Computed values

## Si₈Ge₅Sn₃ (P1, #1), neutral vacancy on the silicon sublattice (site 6 of 8), 32-atom supercell, elemental reference states
BEEF-vdW results
remark: doubtful: it includes the strain energy of another functional's geometry
E_f: 0.44 eV

## Al₂Ni₅Ge (C2/m, #12)
DFT-r2SCAN results
a-axis lattice constant: 5.247 Å
b-axis length: 5.248 Å
c-axis length: 7.140 Å

## PdBr₃ (C2/m, #12), 2D form, 2 layers thick
HSE06+D3(BJ) results
computed Eg: 0.00 eV

## InAu₂Gd (Fm-3m, #225)
PBEsol+SOC results
mean density of states in a window of roughly ±0.2 eV centred on EF: 0.482 states/eV per atom
maximum site-projected spin moment: 6.752 μ_B
maximum absolute local orbital moment: 0.054 μ_B